Calculated properties

We ran HSE06 on 9R perovskite barium metasilicate (+1.5% biaxial strain in the (0001) plane) and found that its calculated band gap is 4.98 eV.
We ran PBEsol on In4BPSb4 (R3m) and found that its lowest optical phonon at the zone centre (negative if imaginary) is -122.0 cm⁻¹.
When TiFeCoSi (P4222) is calculated with PBEsol, the volume is 11.4 Å³ per atom.
We ran r2SCAN on ReSTe (F-43m) (+1.5% uniaxial strain along [110]) and found that its density is 8.758 g/cm³, its mean distance to the nearest neighbour is 2.494 Å, its shortest distance from Re to its first shell of neighbours is 2.329 Å, its longest distance from Re to its first shell of neighbours is 2.332 Å and its mean transverse strain is -0.359 %.
We ran PBEsol on Pb2ZnSTe2 (I4/mmm) (on the lattice of Pb2CdSTe2) and found that its density of states within about 0.2 eV of the Fermi level is 0.079 states/eV per atom.
When mercurous azide (P21/c) (at 0.5 GPa) is calculated with rev-vdW-DF2, the volume is 16.1 Å³ per atom.
We ran PBEsol on the Mn-Co compound Mn4Co5 (I4/mmm) (+2.4% uniaxial strain along [100]) and found that its net moment is 1.92 μB per atom.
We ran r2SCAN on Y6As2Sb3Bi (C2/m) (-1.5% biaxial strain in the (001) plane) and found that its density of states within about 0.4 eV of the Fermi level is 0.119 states/eV per atom, its energy relative to the unstrained cell is 5.364 meV/atom and its mean in-plane stress, positive in tension is -2.013 GPa.
When the Nb-Ag compound Nb8Ag (I4/mmm) is calculated with SevenNet-0 (machine-learned potential), the bulk modulus is 158 GPa.
When the Rh-Pt compound Rh3Pt4 (Immm) (at 8 GPa) is calculated with MGGAC, the density of states within about 0.2 eV of the Fermi level is 1.614 states/eV per atom.
When Ta2Ir5RuGe4 (I4/mmm) is calculated with MACE-MPA-0 (machine-learned potential) (remark: without LO-TO splitting), the top optical phonon is 202 cm⁻¹.
We ran r2SCAN on CdAs2 (I4122) (+1.6% biaxial strain in the (100) plane, other dimensions held) and found that its energy relative to the unstrained cell is 3.626 meV/atom and its mean in-plane stress, positive in tension is 1.571 GPa.
When barium niobium molybdenum oxide (Ba2NbMoO6) (Fm-3m) (at 5 GPa) is calculated with MS-PBEl (remark: not the ground state), the density of states within about 0.2 eV of the Fermi level is 0.280 states/eV per atom, the spin polarisation near the Fermi level is 35.79 % and the largest spin moment on one atom is 1.836 μB.
We ran PET-OMat-S (machine-learned potential) on NbMoSiC3 (P3m1) (P3m1 order with 14% unlike pairs) and found that its volume is 12.7 Å³ per atom.
When Ag3TeSe3Br (R3m) is calculated with PBEsol, the energy of formation is -0.11 eV per atom.
When COTe (R3m) is calculated with HSE06+D3, the elastic constant C33 is 22.39 GPa, the elastic constant C44 is 1.66 GPa and the Poisson's ratio (Hill average) is 0.233.
We ran PET-MAD-S 1.6 (machine-learned potential) on Al5As4Sb (Imm2) (+1.2% biaxial strain in the (001) plane) and found that its volume is 24.4 Å³ per atom.
When the Ti-Ni-Pt compound TiNi2Pt (P4/mmm) is calculated with SevenNet-0 (machine-learned potential) (remark: without LO-TO splitting), the top optical phonon is 228 cm⁻¹.
When the Au-Cu compound Au5Cu3 (I4mm) is calculated with r2SCAN, the density of states within about 0.2 eV of the Fermi level is 0.261 states/eV per atom.
When Ga2SiSe (I-42d) is calculated with HLE16, the mean electronic relative permittivity is 9.680, the onset of strong absorption (10 per μm) is 2.161 eV, the reflectance at 589 nm is 35.59 %, the refractive index at 589 nm is 3.913, the extinction coefficient at 589 nm is 0.405 and the refractive index at 193 nm is 1.352.
When the Sc-Ag-Zn-Al compound Sc4AgZn2Al (C2/m) (R-3m order) is calculated with BEEF-vdW, the density of states within about 0.4 eV of the Fermi level is 0.857 states/eV per atom.
When hafnium tungsten oxide (HfWO5) (C2/m) (-0.5% uniaxial strain along [001]) is calculated with HSE06@PBE, the calculated smallest direct gap is 3.966 eV.
We ran HSE06+D3(BJ) on AsSe2 (C2/m) and found that its calculated band gap is 1.11 eV.
When LaSc3O6 (Imm2) is calculated with SCAN, the mean electron mass is 2.12 electron masses.
We ran r2SCAN on copper palladium antimonide (CuPd6Sb2) (P-62m) (remark: doubtful) and found that its density of states within about 0.2 eV of the Fermi level is 0.473 states/eV per atom.
We ran MACE-MPA-0 (machine-learned potential) on the Pt-Pd-Al compound PtPd2Al (Fmmm) and found that its bulk modulus is 165 GPa.
When manganese nitride (Mn3N) (P6322) (+1.6% biaxial strain in the (10-10) plane) is calculated with PBEsol+DMFT, the largest lasting moment of a d shell in the paramagnet is 3.261 μB and the largest instantaneous moment of a d shell is 3.506 μB.
We ran LDA (VWN) on Mo3IrN (Pm-3m) (on the lattice of Cr3IrN) and found that its calculated band gap is 0.00 eV.
We ran HISS on the Fe-Pt-Ni compound Fe4Pt3Ni (C2/m) and found that its density of states within about 0.2 eV of the Fermi level is 0.354 states/eV per atom, its spin polarisation near the Fermi level is -54.61 % and its largest spin moment on one atom is 3.422 μB.
We ran SCAN+rVV10 on cadmium magnesium zinc sulfide (CdMg2ZnS4) (P3m1) (P3m1 order with 10% unlike pairs) (remark: doubtful: it includes the strain energy of another functional's geometry) and found that its energy of formation is -1.27 eV per atom.
We ran PBEsol on GaAlPt2NiTi (Amm2) and found that its density of states within about 0.4 eV of the Fermi level is 0.691 states/eV per atom and its energy relative to the Pmm2 order with 0% unlike pairs is 2.547 meV/atom.
We ran MACE-MPA-0 (machine-learned potential) on NbV4CN4 (R3m) (remark: without LO-TO splitting) and found that its top optical phonon is 539 cm⁻¹.